triclinic C17H14S in P-1, #2 was studied in r²SCAN+rVV10, where its shortest C–H bond length equals 1.08 angstrom, its closest C–C contact distance equals 1.36 angstrom and its shortest C–S bond length equals 1.73 angstrom. LaAlTe2 in Pm was studied in r²SCAN+rVV10, where its E_form equals -1.2 eV per atom. Within r2SCAN, KPtIO6 in P312 is found to have an E_hull of 0.0 meV/atom, an atomization energy per atom of 3.54 eV per atom, a ρ of 5.42 g/cm3 and an E_form (SOC) of -0.782 eV per atom. Within r²SCAN+rVV10, triclinic TeS in P1, #1 is found to have a linear pressure coefficient of Eg of -95.1 meV/GPa, a calculated volumetric deformation potential of the energy gap of 1.56 eV, a calculated V(∂Eg^dir/∂V) of 0.35 eV and a bulk modulus under hydrostatic loading of 16.4 GPa.